Rb2SBr6 (No. 225) by GGA-PBEsol (remark: doubtful) => directional harmonic mean hole mass ⟨1/m_h*⟩⁻¹ 0.973 m0
Mg2PbGeP4 (No. 82) by GGA-PBEsol => directional harmonic mean hole mass ⟨1/m_h*⟩⁻¹ 0.347 m0
LiYTe2 (No. 166) by r²SCAN-L => directional harmonic mean hole mass ⟨1/m_h*⟩⁻¹ 0.567 m0
InAlS2 (No. 62) by LDA => directional harmonic mean hole mass ⟨1/m_h*⟩⁻¹ 0.482 m0
Tl2Li3I5 (No. 12) by GGA-PBEsol => directional harmonic mean hole mass ⟨1/m_h*⟩⁻¹ 0.589 m0, VRH shear modulus G 7.16 GPa, aggregate Young's modulus Y (VRH) 18.85 GPa, frequency of the highest optical mode at Γ in the computed cell 315.8 cm-1, Poisson's ratio ν_H in the Hill approximation 0.315, longitudinal sound velocity v_l (polycrystalline) 2.210 km/s
TlBr2I (P63/mmc) by MVS => directional harmonic mean hole mass ⟨1/m_h*⟩⁻¹ 1.524 m0
BaSrB2Se5 (No. 1) by r²SCAN+D4 => directional harmonic mean hole mass ⟨1/m_h*⟩⁻¹ 0.863 m0
CsBiTe2 (R-3m) by r²SCAN (remark: doubtful) => directional harmonic mean hole mass ⟨1/m_h*⟩⁻¹ 0.650 m0
CaCdZnS3 (No. 8) by LDA => directional harmonic mean hole mass ⟨1/m_h*⟩⁻¹ 0.590 m0
InAlGa2S6 (Cm) by LDA (remark: doubtful) => directional harmonic mean hole mass ⟨1/m_h*⟩⁻¹ 1.171 m0
LuTl2InCl6 (R3) by AM05 => directional harmonic mean hole mass ⟨1/m_h*⟩⁻¹ 0.940 m0
RbNa2CuO2 (No. 139) by WC (remark: doubtful) => directional harmonic mean hole mass ⟨1/m_h*⟩⁻¹ 2.551 m0